Computed values

Mn₂FeGe (space group P4/mmm) by rMS-RPBEl => enthalpy of formation -0.2 eV/atom
CdPbAsSb (space group I2₁2₁2₁) by OFR2 (remark: doubtful: it includes the strain energy of another functional's geometry) => enthalpy of formation 0.0 eV/atom